Computed values

At the PBE level, rock-salt ZrN shows an electronic density of states near the Fermi level (within about 0.4 eV) of 0.339 states/eV per atom.

According to PBE, the (112̄0) CrMnTe₂ surface (No. 160) (6.6 Å film) has a net magnetization of 2.1 Bohr magnetons per atom.

At the r²SCAN level, neutral antisite copper on the aluminum sublattice (next to 6 Al and 6 Cu) in Al₂Cu (No. 12) (36-atom cell) (remark: doubtful) shows an electronic density of states near the Fermi level (within about 0.4 eV) of 0.323 states/eV per atom.

According to HSE06@PBE, a freestanding sheet of PbO (No. 31) (3 layers) (remark: doubtful: the k-points may have missed a band edge, or a crossing of bands) has a theoretical energy band gap of 2.8 eV. Experimentally, bulk PbO (litharge (α, tetragonal), P4/nmm) has a band gap of 1.9 eV.

According to r²SCAN, Al4HfZrO10 (Amm2) has an atomic volume of 11 Å3/atom.

According to PBEsol, the (001) LiFeO₂ surface (No. 141) (6.1 Å film) has an electron work function of 4.5 eV.

According to HSE03, the (110) chalcopyrite ZnSiAs₂ surface (5.9 Å film) has a theoretical energy band gap of 0.4 eV. Experimentally, bulk ZnSiAs2 (chalcopyrite, I-42d) has a band gap of 1.7 eV (298 K).

At the r²SCAN level, a neutral O vacancy (site 1 of 5) in Ba2LaTaO6 (Pm) (30-atom cell) shows a theoretical maximum bandgap in the neighbourhood of the Fermi energy of 1.635 eV and a theoretical energy gap between occupied and unoccupied states of 1.635 eV.

At the LDA level, Sn₂SiGeO₈ (No. 1) shows a hole conductivity effective mass (directional harmonic mean) of 3.997 m0.

According to PET-MAD-S 1.6 (machine-learned potential), the (110) GaSb surface (13.2 Å film) has a surface formation energy of 0.6 J/m2.

According to r²SCAN, Pt₁₀AuAlAs₂ (No. 47) has an electronic density of states near the Fermi level (within about 0.4 eV) of 0.447 states/eV per atom.

According to PBE+D3, InBiSb₆Te₁₂ (No. 6) has a formation energy per atom of -0.2 eV/atom.

At the r2SCAN+rVV10 level, the (111) Ir₂P surface (No. 225) (16.1 Å film) (remark: doubtful) shows an electronic density of states near the Fermi level (within about 0.2 eV) of 0.292 states/eV per atom.

According to PBEsol, the (100) MgCd₄SSe₄ surface (No. 44) (6.4 Å film) has a nearest-neighbor distance averaged over all atoms of 2.543 Å, a slab thickness between the outermost nuclei of 4.679 Å and a minimum distance between any two atoms of 2.418 Å.

According to PBE+D3(BJ), SnPtS₄ (No. 10) has a theoretical lowest direct band-gap energy E_dir of 1.114 eV.

According to SCAN, the (110) TiWTe₈ surface (No. 89) (9.1 Å film) (remark: doubtful: it includes the strain energy of another functional's geometry) has a surface formation energy of 0.2 J/m2.

According to PBEsol+D3, a freestanding sheet of 6H-CdI₂ (No. 156) (2 layers) has a theoretical energy band gap of 2.3 eV. Measurements on bulk CdI2 (phase not stated) find a band gap of 3.5 eV.

According to LDA, a freestanding sheet of MgPbO₂ (No. 99) (1 layer) (remark: doubtful) has an ionisation energy of 4.4 eV.

According to PBEsol, neutral antisite gallium on the phosphorus sublattice (site 2 of 2) in Ga₂PAs (No. 160) (32-atom cell, from the pure elements) has a ΔEf of 2.1 eV.

At the PBE level, the (112̄0) ZnSiN₂ surface (No. 156) (6.1 Å film) shows an E_vac − E_CBM of 4.1 eV.

At the WC level, YTiSi (No. 129) shows an electronic density of states near the Fermi level (within about 0.4 eV) of 1.077 states/eV per atom.

According to PBE, Cd2Zn2SSe3 (Pm) has a hole conductivity effective mass (directional harmonic mean) of 0.236 m0.

According to HSEsol, a sheet of ScBi2SbTe6 has a theoretical maximum bandgap in the neighbourhood of the Fermi energy of 1.384 eV and a theoretical energy gap between occupied and unoccupied states of 1.384 eV.

According to HSE06, the (112̄0) Sr₂NI surface (No. 166) (7.9 Å film) has a theoretical energy band gap of 1.6 eV.

According to BLYP, the (11-20) surface of Ni2SeS (P-6m2) (7.1 Å film) (remark: doubtful: it includes the strain energy of another functional's geometry) has a surface formation energy of -0.4 J/m2.

At the LDA level, Sb₂Te₃ (No. 62) shows a me* of 0.08 m0.

According to PBEsol, the (100) surface of Ga4AlAs5 (I-4) (13.5 Å film) has an E_vac − E_CBM of 3.6 eV.

At the HSE06@PBE level, the (001) RbLiF₂ surface (No. 15) (7.7 Å film) shows a theoretical energy band gap of 7.1 eV.

According to PBE, the (112̄0) In₂PAs surface (No. 160) (4.3 Å film) has a surface formation energy of 0.4 J/m2.

At the PBE+D3(BJ) level, a freestanding sheet of SnGeS₂Se₂ (No. 6) (2 layers) (remark: doubtful) shows an E_vac − E_CBM of 5.9 eV.

At the RPBE+D3 level, Sb substituting for Si in SiO2 (I4/mcm) (1 in 8) shows a theoretical maximum bandgap in the neighbourhood of the Fermi energy of 2.931 eV and a theoretical energy gap between occupied and unoccupied states of 0.433 eV. Measurements on undoped SiO2 (phase not stated) find a band gap of 9.0 eV (indirect).

At the RPBE level, the (101̄0) RuCu₂Al₆ surface (No. 164) (14.1 Å film) (remark: doubtful: it includes the strain energy of another functional's geometry) shows a surface formation energy of 1.3 J/m2.